Computed values

Task: estimate the r²SCAN+rVV10 result for bis(ethylcyclopentadienyl)ruthenium adsorbed on a full inhibitor layer of benzenethiol (bound by PhSH → C6H5S* + ½ H2; 2.8 per nm²), less one molecule per cell, on clean TiN(100) (1.78 nm² supercell) (remark: its electronic state is in doubt).
Answer: shortest distance from the molecule's H to an inhibitor's H 2.00 Å, height of the precursor's Ru above the undisturbed layer's top heavy atom 2.1 Å and net Bader charge of the adsorbed molecule 0.01 e

Q: What does r²SCAN+rVV10 give for tetraisopropoxohafnium adsorbed on a full inhibitor layer of acetylacetone (enol) (bound by Hacac → C5H7O2* + ½ H2; 2.7 per nm²) on clean (110) facet of W (1.48 nm² supercell)?
A: The shortest distance from the molecule's H to an inhibitor's H is 2.21 Å, the height of the precursor's Hf above the undisturbed layer's top heavy atom is 3.3 Å and the net Bader charge of the adsorbed molecule is 0.00 e.